First-principles data

bare W(110) slab, tetrakis(dimethylamido)zirconium adsorbed on a full inhibitor layer of bis(dimethylamino)dimethylsilane (bound by SiMe2(NMe2)2 → SiC4H12N* + C2H6N*; 1.3 per nm²), 1.48 nm² supercell; optB88-vdW//r2SCAN+rVV10 (remark: not checked against measurements); molecular E_ads, negative for exothermic adsorption -0.97 eV
BuOH adsorbed on bare Mo(110), coverage 0.89 per nm², intact; vdW-DF2; d_min(O_ads-Mo_surf) 2.34 Å
single Ru atom adsorbed on TiN(111) with a monolayer of NH in the positions the next N layer would occupy, adsorbed without reacting with the surface; RPBE (remark: the same calculation in r2SCAN+rVV10 missed its lab check; an idealized termination); energy required to remove the adatom from the surface to vacuum as a free atom 2.47 eV
diamond cubic Si (Fd-3m), hydrogen at an interstitial site next to a gallium substitutional (Hᵢ–Ga_Si), charge 0, Cs symmetry, local vibrational mode: the highest of 2, mainly a stretch of Si-H; DFT-r2SCAN (remark: rough, as the stretch pulls hard on its neighbours); wave number within the harmonic approximation 2268 cm-1; harmonic wavenumber for a supercell of 64 lattice sites with single-k-point sampling 2220 cm-1; harmonic LVM frequency ω after D-for-H substitution at the defect 1619 cm-1
polar orthorhombic (Pca21) Hf0.5Zr0.5O2, (001) film at +3% biaxial strain, one quasi-random Hf16Zr16O64 cell; r2SCAN+rVV10; V per cation 34.97 Å3; average polar distortion amplitude per anion, measured from the fluorite positions 0.245 Å; (σ_xx + σ_yy)/2 with z along the plane normal, tensile positive 11.6 GPa
gas-phase dissociation ScH(vinyl)2 → ScH(vinyl) + C2H3; ωB97M-V//ωB97X-D3(BJ) (remark: not checked against measurements); bond dissociation energy D_0 3.57 eV
CdTe (F-43m); RPBE; cell parameter a 6.717 Å [experimental value: a = 6.483 Å (zinc blende)]
hydroxylated α-quartz SiO₂(0001) surface with a geminal silanol density of 9.7 OH/nm², etch step (*O)2Si(OH)2 + SF4(g) → (*O)2SiF(OH) + SF3(OH)(g) (SF4 replacing OH), 1.44 nm² surface cell; transition-state theory on rev-vdW-DF2//r2SCAN+rVV10 (remark: r2SCAN+rVV10 missed its lab check on barriers); log10 r (r in s⁻¹ per free site) from the gas phase at 1 Torr, 25 °C -12.2; log10 r (r in s⁻¹ per free site) from the gas phase at 1 Torr, 250 °C -6.9; log10 r (r in s⁻¹ per free site) from the gas phase at 1 Torr, 600 °C -3.8; log10 of the rate coefficient in s⁻¹ for crossing the activation barrier from the adsorbed state, 25 °C -4.6; log10 of the rate coefficient in s⁻¹ for crossing the activation barrier from the adsorbed state, 250 °C 2.1; log10 of the rate coefficient in s⁻¹ for crossing the activation barrier from the adsorbed state, 600 °C 5.6
MoSi₂ (I4/mmm), sodium-on-molybdenum substitution (Na_Mo); DFT-r2SCAN (remark: not checked against measurements; may not be converged with the cell's size); E_sol(Na), μ_Na = E_bulk(Na), μ_Mo = E_bulk(Mo) 4.95 eV
clean (110) surface of RuAl, surface Ru atom (bonded to 6 Al and 4 Ru, and to F of the adsorbate; 0.1 Å above the adsorbate-free surface's top heavy atom) beside intact adsorbed CF3, areal coverage of 1.00 per square nanometer; r2SCAN ΔSCF on r2SCAN+rVV10 geometries (remark: its lab check passed, but had no case like this; its calibration, in a metal, may not carry over; at best metastable, as a reacted form is lower); binding energy E_b of the ruthenium 3d5/2 level with respect to the Fermi energy after calibration to one experimental line 278.61 eV
a-InGaO (In:Ga = 3:1), In atom (bonded to 6 O; 3.86 Å from the defect) at an O vacancy holding two H (charge 0; as two H on metals; the missing O was bonded to 3 In; nearest metals In at 1.9 Å, In at 2.1 Å, In at 2.1 Å, In at 3.7 Å and In at 3.7 Å); DFT-r2SCAN (remark: not checked against measurements; a learned potential made the glass; with the core hole its sign may differ); initial-state ΔBE(In 1s) vs. the In mean in the defect-free film -0.27 eV; initial-state ΔBE(In 1s) vs. the same atom without the defect 0.04 eV
HBr on hydroxyl-covered monoclinic HfO₂ (-111) with μ1-OH, bridging OH and H₂O densities of 2.3, 2.3 and 2.3 nm⁻², respectively, 0.76 intact molecules per nm²; r2SCAN+rVV10 (remark: at best metastable, as a reacted form is lower in r2SCAN+rVV10); net Bader charge of the adsorbate 0.04 e; adsorption-induced change in vacuum level, ΔE_vac -0.23 eV
reduction half-reaction [Ru(OH)₃(H₂O)₃]⁺ + e⁻ → [Ru(OH)₃(H₂O)₃] in water; ωB97M-V/C-PCM//B3LYP-D4 with no outer waters and a literature proton hydration energy (remark: the same calculation in ωB97M-V/SMD missed its lab check); standard potential E° vs. SHE 0.77 V
polar orthorhombic (Pca21) ZrO₂ with Sn on 3.12% of the cation sites, stress-free, one Zr₃₁SnO₆₄ SQS, homogeneous ferroelectric reversal, oxygen shifting across the cation planes via the Pbcm phase; DFT-r2SCAN (remark: the same calculation in r2SCAN+rVV10 missed its lab check; real films switch at far lower fields); intrinsic E_c from the steepest slope of the path (forward) 14.4 MV/cm; intrinsic E_c from the steepest slope of the path (backward) 14.4 MV/cm
Al(CH3)2Cl2 adsorbed on Al/Ir-terminated IrAl(110); rev-vdW-DF2 (remark: some starts fell apart, so it may be short-lived); longest intra-adsorbate Al-Cl bond length 2.39 Å
CuAl2 (I4/mcm), Hf migration by the vacancy mechanism, on Al's site, paired with a vacancy of Al; RPBE on r2SCAN geometries (remark: not checked against measurements); solute–vacancy binding energy (positive = attractive) 0.98 eV
isolated In atom on a suspended pristine 1T-HfSe₂ monolayer; r2SCAN+rVV10 (remark: not checked against measurements; may not be converged); activation energy for penetration of the sheet from the site where it lands 4.72 eV
an O vacancy near the interface of orthorhombic Hf0.5Zr0.5O2(100) on amorphous SiO2, 0.7 Å into the amorphous SiO2 from interface 2, at a site bonded to 1 Hf + 1 Si; DFT-r2SCAN (remark: one site in one model; shallow levels aren't counted; includes a wider rearrangement of the stack; probably a metastable form); lowest-formation-energy charge state at the VBM of orthorhombic Hf₀.₅Zr₀.₅O₂ 2 e
the aqueous oxidation of the Si-Si bond of Si(OSiH3)(SiH3)2-SiH3 (a cluster model of silicon under its native oxide) by peracetic acid, 3 further explicit waters, etchant at 1 mol/L, multistep oxidation; PBE0-D3(BJ)/SMD//B3LYP-D4 (remark: this method missed its lab check); Gibbs energy of activation at 25 °C taken as the largest increase from the reactants or any preceding minimum 88.6 kJ/mol; per-bond log10 TST rate (rate in s⁻¹) for 1 M etchant at T = 25 °C -2.7
corundum (Al₂O₃), hydrogen at an interstitial site next to a nitrogen-on-oxygen substitution (Hᵢ–N_O), ground-state structure at each charge state q; DFT-r2SCAN (remark: the pair may not be bound; not checked against measurements); minimum principal component of the elastic dipole tensor, charge state -2, Fermi level at the valence band maximum (positive for expansion) -6.7 eV; elastic dipole P_mid (intermediate eigenvalue, positive for outward expansion of the crystal), charge -2, E_F = VBM 24.7 eV; most positive principal value of the elastic dipole tensor for charge state -2, Fermi level pinned at the VBM (positive for an expansive defect) 28.5 eV
amorphous mixed oxide of indium, gallium and zinc in the atomic proportions 1:1:2, Zn atom (bonded to 5 O; 2.53 Å from the defect) at interstitial H (charge -1; as a hydroxyl; nearest metals Zn at 2.5 Å, In at 2.6 Å, Zn at 2.6 Å, Zn at 2.9 Å and Zn at 3.0 Å); DFT-r2SCAN (remark: such values missed their lab check; a learned potential made the glass; it may ionize in a larger cell; metals trap two of the electrons, and in HSE06 such forms are almost never as stable as charge +1; includes a lasting rearrangement of the glass; the sign means little, as η is near 1); QCC C_Q for Zn-67 11.6 MHz; quadrupolar asymmetry 0.91
gaseous BH2(OMe)⁺, doublet, cation of: methoxyborane; ωB97X-D3(BJ); Hirshfeld charge of the boron atom 0.39 e; Hirshfeld charge of each terminal hydrogen attached directly to the central boron 0.10 e; methoxy group Hirshfeld charge q(OMe) 0.41 e; B Hirshfeld spin population 0.13; Hirshfeld spin population ρ_spin of each single-atom H substituent on the central B 0.19; integrated spin density on the MeO moiety (Hirshfeld partitioning) 0.48
P_Ir substitutional defect in the outermost plane of the stepped Ir(211) facet; rev-vdW-DF2 (remark: this method missed its lab check on pure metals); substitutional impurity formation energy (μ_P set by gaseous PH₃ minus 3/2 H₂, μ_Ir by bulk solid Ir) -2.00 eV; segregation energy ΔE_seg referenced to a like site 4.6 Å beneath the surface (negative values favour this site) -3.07 eV
isolated neutral Mn–Rh diatomic system, lowest electronic state found, relative to the separated-atom limit; scalar-relativistic MP2 (remark: not checked against measurements; less sure, as one determinant describes the pair poorly; far from CCSD(T), as second order isn't enough); E_int at R = 1.5 Å 3.259 eV
amorphous SiO2 with one OH group to six Si (modelled as Si36O75H6), reaction Si-O + HCl → Si-Cl + H-O of one molecule with one Si-O bond, at one 1.6 Å bond picked as typical, with the attacked Si bonded to 4 O, and the leaving O to 2 Si at an angle of 150° to the bond; PBE0-D3(BJ) on r2SCAN+rVV10 geometries (remark: not checked against measurements; the glass is a bond-switching model); energy of the molecular precursor state relative to the gas-phase molecule plus the empty glass -0.43 eV
gas-phase reaction HfCp(NMe2)3 + HF → HfCpF(NMe2)2 + HNMe2; transition-state theory on ωB97M(2)//PBE0-D3(BJ) (remark: not checked against measurements; the reactants first form a complex; the barrier from the reactants' complex may be much higher); log10 of the pseudo-first-order rate constant in s⁻¹ at 100 Pa of co-reactant and 200 °C 6.9; log10 of the pseudo-first-order rate constant in s⁻¹ at 100 Pa of co-reactant and 300 °C 6.0; log10 of the pseudo-first-order rate constant in s⁻¹ at 100 Pa of co-reactant and 400 °C 5.4
amorphous Ga2O3, Ga atom (bonded to 5 O; 3.86 Å from the defect) at an O vacancy (charge 0; the missing O was bonded to 3 Ga; nearest metals Ga at 1.5 Å, Ga at 1.7 Å, Ga at 2.0 Å, Ga at 2.8 Å and Ga at 3.1 Å); HSE06 on r2SCAN geometries (remark: such values missed their lab check; a learned potential made the glass; the sign means little, as η is near 1); quadrupole interaction constant C_Q of the ⁷¹Ga nucleus -14.4 MHz
coincidence interface of B20 CoSi(001) with bcc Ta(110), coincidence lattice with 6:15 surface cells, θ = 1°, ε(Ta) = 2.7%, -3.2%; r2SCAN+rVV10 (remark: the same calculation in r2SCAN missed its lab check; an idealized interface; the interface was relaxed in a higher electronic state; its electronic or magnetic state is unsure); work of adhesion 4.41 J m⁻²
gaseous CuCl, name: copper monochloride; PBE0-D3(BJ)//ωB97X-D3(BJ); VIE 9.94 eV
reaction Co(Me-amd)* → Co(CH3NC(CH3)NCH2)* + H* on Co/Si-terminated CoSi(100), Me-amd: N,N'-dimethylacetamidinate; r2SCAN+rVV10//rev-vdW-DF2 (remark: the same calculation in rev-vdW-DF2 missed its lab check; the energy of spin polarization is rev-vdW-DF2's; the barrier may be too low, as DFT didn't follow the whole path; the slab's lower magnetic state isn't used; the top lies below the separated reactants or products); activation energy from the adsorbed reactant 0.09 eV
AlHf (Cmcm), Hf_Al–Al_i complex, most stable configuration found; RPBE + dilute-defect thermodynamics with r2SCAN vibrations (remark: not checked against measurements); log10 of the equilibrium defect concentration per lattice site at 400 °C in the stoichiometric crystal -25.9; log₁₀ of the thermal-equilibrium defect concentration per lattice site at 400 °C for an 0.2 at.% Al excess -28.8; log₁₀ of the thermal-equilibrium defect concentration per lattice site at 400 °C for an 0.2 at.% Hf excess -23.0
wet-etch step in which F⁻(aq) cleaves the Ge-Ge bond of Ge(GeH₃)(SiH₃)(OH)-GeH₃ (cluster model of SiGe), 1 M etchant, +3 explicit H2O, direct reaction, no adduct formed; LC-ωPBE-D3(BJ)/SMD//B3LYP-D4 (remark: this method missed its lab check); ΔG(separated reactants → reactant complex) at 25 °C 29.1 kJ/mol; free energy at 25 °C of the bond-cleaved intermediate with a new group on the centre, relative to the isolated reactants 134.8 kJ/mol; G(TS2) − G(separated reactants) for H transfer at 25 °C 146.0 kJ/mol; Gibbs free energy of the product complex relative to the separated reactants at 25 °C 56.9 kJ/mol